vdW-DF-C09 run on rhombohedral double perovskite BiBa2SbO6 finished: energy of mixing from BaBiO3 and BaSbO3 in the R-3 structure = -103.5 meV/atom